{"formula": "CsTiO6Cl", "sg": "P312", "xc": "DFT-r2SCAN", "ΔH_f [eV atom⁻¹]": -1.05}
{"formula": "ScTi2N", "sg": "Cmmm", "xc": "DFT-r2SCAN", "density of states within about 0.2 eV of the Fermi energy [states/eV per atom]": 0.830, "avg. Fermi velocity v_F [10⁵ m/s]": 2.665, "direction-averaged ω_p [eV]": 3.712, "orientationally averaged ρλ figure of merit [10⁻¹⁶ Ω m²]": 11.44}
{"formula": "CaCuSn", "sg": "P4/nmm", "xc": "HISS+SOC", "density of states within about 0.2 eV of the Fermi energy [states/eV per atom]": 0.411}
{"formula": "Sr2CdSn3", "sg": "Cm", "xc": "DFT-HSE06", "remark": "without LO-TO splitting", "ω_max(Γ) [1/cm]": 140}
{"formula": "Pd2In", "sg": "R3m", "xc": "BEEF-vdW", "remark": "doubtful", "avg. Fermi velocity v_F [10⁵ m/s]": 6.037}
{"formula": "Tl3VSe4", "sg": "I-43m", "xc": "r²SCAN+SOC", "atomic volume [Å³/atom]": 29.7}
{"formula": "Zn5STe4", "sg": "R3m", "case": "[11-20], [0001] shear strain component = +3.38%", "xc": "DFT-r2SCAN", "remark": "without LO-TO splitting", "ω_max(Γ) [1/cm]": 306}
{"formula": "stannite Cu2CdSnS4", "sg": "I-42m", "case": "at 3 GPa", "xc": "DFT-HSE06", "atomic volume [Å³/atom]": 20.7}
{"formula": "MgAsSe2Br", "sg": "C2/m", "xc": "DFT-r2SCAN", "ΔH_f [eV atom⁻¹]": -0.88}
{"formula": "MgScPdNi", "sg": "F-43m", "xc": "DFT-PBEsol", "K_0 [GPa]": 111}
{"formula": "BN", "sg": "Fmm2", "case": "+5.4% shear strain between [001] and [010]", "xc": "DD-PBE0", "theoretical electronic band gap [eV]": 5.54, "lab value": "unstrained BN (hexagonal, P63/mmc): band gap 6.4 eV (approximate)"}
{"formula": "Ti2InC", "sg": "P63/mmc", "case": "uniaxial strain ε = -1.5% along [0001]", "xc": "r²SCAN+SOC", "density of states within about 0.2 eV of the Fermi energy [states/eV per atom]": 0.291, "E_strain [meV per atom]": 2.718, "uniaxial normal stress (compression negative) [GPa]": -3.876}